GaP [F-43m], Mn on Ga's site at the coherent twin boundary on (111), a rotation twin, charge -1 by r2SCAN (VASP) => Bader charge on Mn at the site closest to the fault plane 1.0 e, distance from Mn on the site closest to the fault plane to its nearest P neighbor 2.402 Å, Mn off-site displacement (site nearest the fault plane) 0.02 Å, QTAIM charge of Mn at a site remote from the fault 1.0 e, d_min(Mn–P) far from the fault 2.399 Å, off-site shift Δr(Mn) at a site remote from the fault 0.00 Å